Calculated properties

ScMgH5 (P4/mmm)
functional: r²SCAN
magnetic moment per atom: 0.00 Bohr magnetons per atom

ZrCu2K2Te4 (P42/nnm, no. 134)
functional: r²SCAN
magnetic moment per atom: 0.00 Bohr magnetons per atom

Co2FeZr (Fm-3m, no. 225)
functional: r²SCAN
magnetic moment per atom: 1.45 Bohr magnetons per atom

Cu2Eu3P2N (I4/mmm, no. 139)
functional: r²SCAN
remark: the magnetic order is undecided
magnetic moment per atom: 2.52 Bohr magnetons per atom